Calculated properties

## Nb₂PdSn₂ (I4/mmm)
r2SCAN meta-GGA results
theoretical bandgap energy: 0.00 eV